Computed values

Within vdW-DF2, imidazole adsorbed on bare θ-TaN(0001), ending in Ta (coverage 1.12 per nm², intact) (remark: the surface is metastable, as it has a lower form) is found to have a shortest bond from adsorbate N to surface Ta of 2.11 Å.